First-principles data

Within r2SCAN-D4//ωB97X-D3(BJ) (ωB97X-V for some structures), Ru(C6H6) + PH3 → RuH(C6H6)(PH2) (gas phase, oxidative addition) (remark: the same calculation in ωB97M-V missed its lab check on activation energies) is found to have a ΔH‡ (298 K, singlet path, vs. separated reactants) of -136.0 kJ mol⁻¹.
Within HSE06 on r2SCAN geometries, gold on the boron sublattice at the B-core 90° Shockley partial dislocation in BAs (boron arsenide) (F-43m) (Burgers vector 1/6⟨112⟩, line along ⟨110⟩, glide plane (111), core structure: glide set, with the double-period reconstruction, one defect per 13.5 Å of line) (remark: the same calculation in r2SCAN missed its lab check in Si) is found to have an Eb to the dislocation (Eb > 0 attractive), EF − E_VBM = 0.13 eV of 2.70 eV and an Eb to the dislocation (Eb > 0 attractive), EF − E_VBM = 0.98 eV of 2.04 eV.
An O atom (neighbours Zn at 1.88 Å (which has 4 O), Zn at 1.92 Å (4 O), In at 2.09 Å (5 O)) in amorphous In-Zn oxide (In:Zn = 1:5) (defect-free, quenched sample 1, 1 eV broadening, energy scale calibrated to ZnO's measured peak) was studied in LAK with a full core hole on r2SCAN geometries (remark: not checked against measurements; a learned potential made the glass), where its oxygen K-edge photoabsorption cross section at peak 1 of 5 equals 0.83 Mb, its σ_peak (O K-edge, 2nd of 5 peaks) equals 0.68 Mb, its σ_abs at the 3rd of 5 O K-edge peaks equals 0.55 Mb, its cross section at the 4th of 5 maxima in the O K-edge XANES equals 0.41 Mb and its cross section at the 5th of 5 maxima in the O K-edge XANES equals 0.44 Mb.
Within r2SCAN+rVV10, Al/Ta-codoped HfO2 in the antipolar Pbca phase, 6.25 cation% Al and 6.25 cation% Ta (clamped to the polar phase's (001) plane at 0% biaxial strain, in its own lowest orientation, one quasi-random Hf28Al2Ta2O64 cell) is found to have an effective coordination of Al atoms of 5.4, an average bond distance of Al to its bonded neighbors of 1.983 Å, an effective coordination of Hf atoms of 6.8, an average bond distance of Hf to its bonded neighbors of 2.136 Å, an effective coordination of Ta atoms of 6.7 and an average bond distance of Ta to its bonded neighbors of 2.049 Å.
The reaction O-GaMe2* + glycol → O-GaMe(OCH2CH2OH)* + CH4 (co-reactant's ligand exchange; following O-H* + GaMe3 → O-GaMe2* + CH4; the grafted Ga is bonded to one O and one OH of the surface) on α-cristobalite SiO2(101) slab with 4.9 single Si–OH groups per square nanometer of surface (1.63 nm² cell) was studied in HSE06-D3(BJ)//r2SCAN+rVV10 with a CCSD(T) cluster correction (remark: not checked against measurements), where its ΔE_rxn (separated reactants → separated products) equals -0.82 eV, its energy change on going from infinitely separated reactants to surface-bound products, before any desorb equals -1.05 eV and its desorption energy of the gaseous byproduct equals 0.23 eV.
Within optB86b-vdW, bilayer α-In2Se3-type In2Te3 with neither fourfold side at the interface, sliding from AbBcA BaCcB to AbBcA CbAaC stacking (sites lettered from the bottom, anions in capitals) (remark: not checked against measurements; a layer's own planes slip at some shifts, so it may keep its form only by symmetry) is found to have a lattice constant (fixed at the monolayer value) of 4.336 Å, a change in the electrostatic potential step (top vacuum minus bottom vacuum) of -126.2 mV and a 2D switchable OOP polarization (half the absolute change in dipole moment per area) of 0.559 pC/m.
Within RPBE on rescaled r2SCAN geometries, He trapped at a vacancy of Zr in ZrN (Fm-3m) (He next to 6 N) (remark: not checked against measurements) is found to have an interstitial He–vacancy binding energy without zero-point correction (positive = attractive) of 3.31 eV and a trapping energy of interstitial helium at the vacancy (positive if trapping is favourable, including r2SCAN zero-point energy) of 3.36 eV.
Within rev-vdW-DF2, SiH4(ads) → SiH3(ads) + H(ads) on Si-terminated tetragonal MoSi2(112), CO-precovered at 9.7 nm⁻² (1.24 nm² cell) (remark: this method missed its lab check on clean surfaces' barriers; the layer has a lower arrangement that the search missed; the surface itself rearranges; may include a further rebuilding of the surface; the top lies below the separated reactants or products) is found to have a transition-state energy relative to the gas-phase reactant of 0.66 eV.
a single Au adatom on Ag(100) was studied in r2SCAN+rVV10, where its nearest-neighbour distance to Ag at the preferred adsorption site equals 2.72 Å, its vertical adatom height in the most favourable adsorption site, referenced to the clean surface's outermost atom equals 1.74 Å, its net Bader charge at the lowest-energy adsorption site equals -0.34 e and its absolute Hirshfeld spin moment of the adatom at its most stable site equals 0.00 μB.
Within rev-vdW-DF2, the reaction NiCl2* + Al* → AlCl* + NiCl* on Al-terminated NiAl(100) (remark: this method missed its lab check; the saddle is only one stage's, and another may be higher; DFT didn't follow the whole path) is found to have an Ea relative to separately adsorbed reactants of 0.68 eV.
Se/graphene (single atom, free-standing sheet, C₆-ring vacancy with its 6 edge atoms replaced by O) (at the transition state for passing through) was studied in r2SCAN+rVV10, where its largest harmonic wavenumber from the guest-only partial Hessian (sheet frozen) equals 110 1/cm and its 2nd highest guest harmonic frequency in the rigid-sheet approximation equals 109 1/cm.
NH2N adsorbed on the Pt(111) surface was studied in rev-vdW-DF2 (remark: this method missed its lab check), where its formation energy ΔEf with respect to gaseous NH3 and H2 equals 1.37 eV.
Si-Ge bond breaking by HF2⁻(aq) in SiGe modeled as a SiH2(OH)-Ge(SiH3)3 cluster (3 further explicit waters, etchant at 1 mol/L, associative path) was studied in ωB97M-V/SMD//B3LYP-D4 (remark: this method missed its lab check; no saddle was found, so a constrained structure stands in for it), where its Gibbs free energy of the first transition state (Si-F bond formation) relative to the separated reactants at 25 °C equals 35.4 kJ mol⁻¹.
the reaction Ta(CH3)3(NH2)Cl2* + H* → Ta(CH3)2(NH2)Cl2* + CH4* on N-terminated ε-TaN(10-11) was studied in r2SCAN+rVV10//rev-vdW-DF2 (remark: the same calculation in rev-vdW-DF2 missed its lab check; a bond is so stretched that an adsorbate may be little more than its pieces; a pose with a barely broken bond is lower; the barrier may be far too high, as the path may not begin at the reactant's lowest pose; the path may not begin at the reactant's pose; no saddle, as the path falls straight to the products), where its energy of the highest point on the proposed path relative to the reactants adsorbed separately equals 1.37 eV.
Within ωB97X-D3(BJ), the gas-phase oxidative addition NbCp(CO)3 + SiH2Cl2 → Nb(SiH2Cl)CpCl(CO)3 is found to have a q(Nb) (Hirshfeld, product) of 0.34 e.
Within rev-vdW-DF2, Ti(CH3CH(CH3)O)4 adsorbed on Si-terminated C54-TiSi2(111) precovered with 3.3 N(CH3)2 per nm² (1.82 nm² cell) (remark: this method missed its lab check on clean surfaces; it binds differently on the clean surface) is found to have a coverage-induced change in adsorption energy from the clean surface (positive if weaker) of 1.07 eV.